DFT results

| Formula | System | Theory | Remark | Result |
|---|---|---|---|---|
| gas-phase abstraction Rh(acac)(cod) + H → Rh(cyclo[CH2CH2CHCHCH2CHCHCH])(acac) + H2 | acac: acetylacetonate, cod: 1,5-cyclooctadiene | r2SCAN-D4//ωB97X-D3(BJ) | the same calculation in ωB97M-V missed its lab check on transition metals' reaction enthalpies | ΔH of reaction at 298 K -75.9 kJ mol⁻¹ |
| gas-phase reaction BH2(OMe) → BH3 + HCHO | - | r2SCAN-D4//PBE0-D3(BJ) | not checked against measurements | enthalpy change of the reaction at 298 K 249.2 kJ mol⁻¹ |
| gas-phase reaction Mn(Me-amd)2 + H2O → Mn(OH)(Me-amd) + HMe-amd | Me-amd: N,N'-dimethylacetamidinato | r2SCAN-D4//PBE0-D3(BJ) | not checked against measurements | enthalpy change of the reaction at 298 K 38.1 kJ mol⁻¹ |
| gas-phase reaction NbI5 → NbI4 + I | - | rev-vdW-DF2//PBE0-D3(BJ) | not checked against measurements | molar reaction enthalpy at 298 K 165.0 kJ mol⁻¹ |